At the r2SCAN level, a neutral Se-on-Pd antisite (Se_{Pd}) (site 2 of 2) in Pd3PtSe8 (C2/m) (36 atoms per supercell) shows an electronic density of states near the Fermi level (within about 0.4 eV) of 0.329 states/eV per atom.
At the rMS-RPBEl level, a neutral Al monovacancy (V_{Al}) (4-fold site) in Al3Pt4Y2Ge (P-4m2) (30 atoms per supercell) shows an electronic density of states near the Fermi level (within about 0.4 eV) of 0.493 states/eV per atom.
At the r2SCAN level, Ag4Ca2Ba2Te3SF4 (I4mm) shows an average volume per atom of 22 Å3/atom.
According to PBEsol, a Cu atom occupying a Fe lattice site (Cu_{Fe}) in double perovskite WFeBa2O6 (Fm-3m) (substitution level 1/4) has an electronic density of states near the Fermi level (within about 0.4 eV) of 0.290 states/eV per atom, a degree of spin polarisation around E_F of -89.73 %, a M_tot per cell of 13 Bohr magnetons and a largest on-site spin moment of 3.648 Bohr magnetons.
At the rVV10 level, a Se atom occupying a Te lattice site (Se_{Te}) (site 3 of 4) in VMo3Te8 (P-6m2) (substitution level 1/24) shows a M_tot per cell of 2.907 Bohr magnetons and a largest on-site spin moment of 1.014 Bohr magnetons.
According to r2SCAN, TlCrC2O6 (R-3) has a largest on-site spin moment of 2.588 Bohr magnetons.
According to r2SCAN, a Bi atom occupying a Te lattice site (Bi_{Te}) (site 1 of 2) in In2Li2STe3 (C2) (substitution level 1/12) has a substitutional energy of 1.7 eV.
According to HSE06, Nb2CdO6 (Amm2) has an E_f of -2.4 eV per atom.
At the HSEsol level, Co3ZrSc2 (110) (P4/mmm) (t_film = 8.8 Å) (remark: doubtful: it includes the strain energy of another functional's geometry) shows a specific surface energy of 2.0 J m-2.
According to r2SCAN, AlIn2As3 (P2_1) has a cell length a of 5.964 Å, a lattice constant b of 5.956 Å and a unit-cell edge length c of 9.408 Å.
At the r2SCAN+SOC level, a neutral P-on-Au antisite (P_{Au}) in Zn2Au2Ba3P4 (P-3m1) (33-atom supercell, referenced to the pure elements) (remark: doubtful: it includes the strain energy of another functional's geometry) shows a defect formation enthalpy ΔH_f of 1.2 eV.
At the r2SCAN level, neutral interstitial B (B_{i}) in AlGaBAs3 (Cm) (36 atoms per supercell) shows a maximum atomic displacement in the host lattice of 0.749 Å.